DFT results

When LiMnHP2O7 [P-1] is calculated with r2SCAN+U shifted to the HSE06 gap, the index of refraction at 45° to the b-axis for a wavelength of 589 nm is 1.62, the index of refraction at 22° to the a-axis for a wavelength of 589 nm is 1.64 and the RI at 589 nm (48° from the c axis) is 1.67.
We ran r²SCAN on LaNiPdAl [P63mc] and found that its 400–700 nm absorption cross section per volume of a sphere in water in the small-particle limit is 21 μm²/μm³ and its 700–1350 nm absorption cross section per volume of a sphere in water in the small-particle limit is 7.0 μm²/μm³.
We ran r2SCAN+rVV10 on ordered BeBr1.5Cl0.5 [Cm] and found that its EFG tensor eigenvalue Vzz for Be is -0.038 ×10²¹ V/m², its ηQ(Be) is 0.19, its magnitude of the Be quadrupole coupling constant is 0.048 MHz, its highest pure quadrupole resonance frequency of beryllium is 0.024 MHz, its EFG tensor eigenvalue Vzz for Cl is -10.4 ×10²¹ V/m² and its ηQ(Cl) is 0.10.
We ran r²SCAN on Sr2RhPd3In4 [P-4m2] and found that its Fermi-level DOS projected onto Sr 4d orbitals (per eV per Sr atom) is 0.40, its Fermi-level DOS projected onto Rh 4d orbitals (per eV per Rh atom) is 0.59, its Fermi-level DOS projected onto Pd 4d orbitals (per eV per Pd atom) is 0.22, its Fermi-level DOS projected onto In 5s orbitals (per eV per In atom) is 0.069 and its Fermi-level DOS projected onto In 5p orbitals (per eV per In atom) is 0.55.
When CsKMg2P2 [P4mm] is calculated with r2SCAN+rVV10, the ⟨V_Bader⟩(Cs) is 38.6 Å^3, the ⟨V_Bader⟩(K) is 23.0 Å^3, the ⟨V_Bader⟩(Mg) is 6.6 Å^3 and the ⟨V_Bader⟩(P) is 43.4 Å^3.
We ran r²SCAN on Au3In2Sn [P21/m] and found that its unscreened plasma frequency is 6.56 eV, its square root of the mean-square Fermi velocity is 9.99 ×10⁵ m/s, its product of resistivity and mean free path is 12.0 ×10⁻¹⁶ Ω m², its lowest Drude plasma frequency is 5.97 eV, its ħω_p (max) is 7.10 eV and its ρ0λ along the best axis is 10.4 ×10⁻¹⁶ Ω m².
We ran r²SCAN on Zn2(SeO4)(TeO3) [P21] and found that its heat of formation is -1.19 eV/atom.
When Sr5Pu3O12 [Amm2] is calculated with r2SCAN+U, the heat of formation is -3.25 eV/atom.
When K3PdRh3O8 [R-3m] is calculated with r²SCAN, the n(K 3p) per atom summed over filled states is 5.9, the centroid of the occupied K 3p PDOS (E_VBM = 0) is -13.87 eV, the n(Pd 4d) per atom summed over filled states is 8.0, the centroid of the occupied Pd 4d PDOS (E_VBM = 0) is -4.41 eV, the n(Rh 4d) per atom summed over filled states is 7.3 and the centroid of the occupied Rh 4d PDOS (E_VBM = 0) is -2.32 eV.
We ran r²SCAN on EuTiSbO6 [P312] and found that its n-type DOS effective mass is 7.2 mₑ, its CB effective density of states at 300 K is 4.9e+20 cm^-3, its ΔE to next CB (same spin) is 2.61 eV, its energy offset to the CBM of the other spin channel is 2.62 eV, its hole eff. mass is 5.0 mₑ and its valence band DOS mass is 4.6 mₑ.
When Nb6RhC4 [Cmcm] is calculated with r²SCAN, the EFG tensor eigenvalue Vzz for Rh is 9.95 ×10²¹ V/m² and the ηQ(Rh) is 0.78.
When C13H16O4 [P-1] is calculated with r2SCAN+rVV10 shifted to the HSE06 gap, the refractive index n (λ → ∞) is 1.74, the high-frequency dielectric constant is 3.01, the optical constant n at 589 nm is 1.79, the optical anisotropy Δn in the long-wavelength limit is 0.403, the birefringence value (Δn) at λ = 589 nm is 0.479 and the Abbe no. is 18.
When C13H11ClN2OPt [P-1] is calculated with r2SCAN+rVV10, the spin-orbit-corrected cohesive energy E_coh is 5.11 eV/atom.
We ran r2SCAN+U+rVV10 on RbCaMn2Br8 [P-3] and found that its Fermi-level DOS projected onto Ca 3d orbitals (per eV per Ca atom) is 0.070, its Fermi-level DOS projected onto Mn 3d orbitals (per eV per Mn atom) is 0.70 and its Fermi-level DOS projected onto Br 4p orbitals (per eV per Br atom) is 1.00.
We ran r2SCAN shifted to the HSE06 gap on RaBe(PO4)F [Cc] and found that its energy at which direct absorption first reaches 1 per micrometre is 8.32 eV, its calculated absorption onset relative to the band gap is 0.70 eV, its energy at which direct absorption first reaches 10 per micrometre is 9.09 eV, its linear absorption coefficient (direct transitions, 589 nm) is 0.00 per μm and its ideal solar cell efficiency η (thickness L = 0.5 μm, direct absorption) is 0.0 %.
When KHoS2 [R-3m] is calculated with r2SCAN+rVV10 (remark: 4f levels left out), the energy above the convex hull is 0.0 meV per atom and the mass density is 4.43 g/cm^3.